{"compound": "CsCdBr2F", "space_group": "P4/mmm", "method": "r2SCAN+rVV10", "Cd–F nearest-neighbor distance [Å]": 2.20, "Cd–Br nearest-neighbor distance [Å]": 2.81, "Cs–Br nearest-neighbor distance [Å]": 3.57}
{"compound": "ZnPt5", "space_group": "C2/m", "method": "r²SCAN", "electronic density of states N(E_F) with SO coupling [per eV per atom]": 0.93, "E_coh (SOC) [eV per atom]": 4.77}